Computed values

lanthanum rhodium bismuth arsenide La2Rh4BiAs3 [P-4m2, tetragonal]
functional: r²SCAN
theoretical density: 9.45 g/cm^3

CaYAgTeSe2 [Cmcm, orthorhombic]
functional: r2SCAN+rVV10
remark: elastically unstable
theoretical density: 5.47 g/cm^3